Computed values

Formula & Symmetry & Case & Method & Remark & Result \\
\hline
cubic ZrRuRhGa & F4̄3m & - & PBEsol+DMFT & - & largest lasting moment of a d shell in the paramagnet 0.027 μB; largest instantaneous moment of a d shell 1.441 μB; mass enhancement of the quasiparticles 1.107 \\
Ag2MnPbS4 & I-42m & - & PBEsol+DMFT & - & largest lasting moment of a d shell in the paramagnet 3.777 μB; largest instantaneous moment of a d shell 3.947 μB \\
L12 CrPd₃ & - & [110], [001] shear strain component = +4.5% & PBEsol+DMFT & not the ground state & largest lasting moment of a d shell in the paramagnet 4.286 μB; largest instantaneous moment of a d shell 4.382 μB \\
Ni3Si & Pm-3m & - & PBEsol+DMFT & - & largest lasting moment of a d shell in the paramagnet 0.073 μB; largest instantaneous moment of a d shell 1.002 μB; mass enhancement of the quasiparticles 1.477 \\
AlB2-type titanium diboride & - & - & PBEsol+DMFT & - & largest lasting moment of a d shell in the paramagnet 0.041 μB; largest instantaneous moment of a d shell 1.552 μB; mass enhancement of the quasiparticles 1.085 \\
HgMnSSe & Cm & - & PBEsol+DMFT & not the ground state & largest lasting moment of a d shell in the paramagnet 4.816 μB; largest instantaneous moment of a d shell 4.835 μB \\
tetragonal La₆MnZnN₂ & I4/mmm & biaxially strained by +2.4% in the (110) plane, cell otherwise fixed & PBEsol+DMFT & - & largest lasting moment of a d shell in the paramagnet 3.766 μB; largest instantaneous moment of a d shell 3.853 μB \\
pyrite-type palladium dinitride & - & - & PBEsol+DMFT & - & largest lasting moment of a d shell in the paramagnet 0.000 μB; largest instantaneous moment of a d shell 0.935 μB \\
monoclinic calcium metaniobate & C2/m & +1% (001) biaxial strain & PBEsol+DMFT & - & largest lasting moment of a d shell in the paramagnet 0.000 μB; largest instantaneous moment of a d shell 1.368 μB \\
cubic Ba₂CrSbO₆ & Fm3̄m & - & PBEsol+DMFT & - & largest lasting moment of a d shell in the paramagnet 2.935 μB; largest instantaneous moment of a d shell 3.069 μB \\
orthorhombic copper(II) metasilicate & Pmma & -1% (001) biaxial strain & PBEsol+DMFT & not the ground state & largest lasting moment of a d shell in the paramagnet 0.854 μB; largest instantaneous moment of a d shell 0.935 μB \\
hexagonal RuPt & P6̄m2 & - & PBEsol+DMFT & - & largest lasting moment of a d shell in the paramagnet 0.243 μB; largest instantaneous moment of a d shell 1.626 μB; mass enhancement of the quasiparticles 1.180 \\